First-principles data

ordered Zr$_{0.5}$Ti$_{0.5}$GeO$_4$ in Immm by DFT-PBE (remark: doubtful: it includes the strain energy of another functional's geometry) => TiGeO$_4$–ZrGeO$_4$ mixing energy (Cmmm endmembers as reference) 5.792 meV per atom